PET-MAD-S 1.6+D3(BJ) (machine-learned potential) predicts that GeSi5Sn6 in P3m1, trigonal ((11-20) in-plane biaxial strain of +0.75%) has an energy relative to the unstrained cell of 1.027 meV/atom and a mean in-plane stress, positive in tension of 0.806 GPa. PET-OMAD-S (machine-learned potential) predicts that strontium metatantalate in P4/mmm, tetragonal ((001) in-plane biaxial strain of +2%) has an energy relative to the unstrained cell of 14.33 meV/atom and a mean in-plane stress, positive in tension of 8.128 GPa. r2SCAN meta-GGA predicts that AlAs5In4 in Cm, monoclinic (biaxially strained by +1.5% in the (100) plane, cell otherwise fixed) has an energy relative to the unstrained cell of 5.347 meV/atom and a mean in-plane stress, positive in tension of 2.054 GPa. DFT (PBEsol) gives MoN12WZr6 in Cm, monoclinic (ε = +1.5% along [010], all other strain components zero) an energy relative to the unstrained cell of 2.953 meV/atom and a uniaxial stress, positive in tension of 5.433 GPa. MACE-MPA-0 (machine-learned potential) gives AgAu2Pb in Cmc21 (-0.75% biaxial strain in the (100) plane) an energy relative to the unstrained cell of 0.265 meV/atom and a mean in-plane stress, positive in tension of -0.252 GPa. SevenNet-l3i5 (machine-learned potential) predicts that V2MoGe2 in P4/mbm (+2% biaxial strain in the (110) plane, other dimensions held) (remark: doubtful: it relaxed to a cell whose proportions differ from the given one's by over 8%) has an energy relative to the unstrained cell of 14.30 meV/atom and a mean in-plane stress, positive in tension of 7.452 GPa. PET-OMAD-S (machine-learned potential) predicts that Fe2Ta3Zr2 in C2/m, monoclinic (biaxially strained by +2.4% in the (001) plane, cell otherwise fixed) has an energy relative to the unstrained cell of 19.12 meV/atom and a mean in-plane stress, positive in tension of 7.167 GPa. r2SCAN meta-GGA gives hexagonal GaInO3 (under +3.38% shear between [11-20] and [0001]) an energy relative to the unstrained cell of 4.133 meV/atom and a shear stress of 3.384 GPa. DFT (PBEsol) gives kesterite Cu2ZnSnSe4 in I-4 (-2% uniaxial strain along [100]) an energy relative to the unstrained cell of 1.196 meV/atom and a uniaxial stress, positive in tension of -0.809 GPa. MACE-MPA-0 (machine-learned potential) gives InMg2MoO6 in R3, rhombohedral (biaxially strained by +2% in the (0001) plane, cell otherwise fixed) an energy relative to the unstrained cell of 10.23 meV/atom and a mean in-plane stress, positive in tension of 6.771 GPa. MACE-MPA-0 (machine-learned potential) gives SeTe5Y4 in C2/m, monoclinic ((010) in-plane biaxial strain of +2.4%) an energy relative to the unstrained cell of 7.486 meV/atom and a mean in-plane stress, positive in tension of 1.385 GPa. r2SCAN meta-GGA predicts that Ga6AlAs6Sb in R3m (-1.5% biaxial strain in the (11-20) plane) has an energy relative to the unstrained cell of 5.374 meV/atom and a mean in-plane stress, positive in tension of -2.378 GPa. DFT (PBEsol) gives Bi2TeO6 in Cmce (+2% uniaxial strain along [010], other dimensions held) an energy relative to the unstrained cell of 1.957 meV/atom and a uniaxial stress, positive in tension of 2.800 GPa. GFN1-xTB (tight binding) gives HfTiV2N4 in Pmm2 (-0.8% uniaxial strain along [001]) an energy relative to the unstrained cell of 0.139 meV/atom and a uniaxial stress, positive in tension of -1.938 GPa. PET-OMat-S (machine-learned potential) predicts that AgCu4Dy in F-43m, cubic ((111) in-plane biaxial strain of +1%) has an energy relative to the unstrained cell of 1.229 meV/atom and a mean in-plane stress, positive in tension of 1.295 GPa. PET-OMat-S (machine-learned potential) predicts that a 2D sheet of Nb2S3Te (uniaxial ε = -0.8% along the shortest lattice translation) has an energy relative to the unstrained cell of 0.335 meV/atom and a uniaxial stress, positive in tension of -0.389 N/m.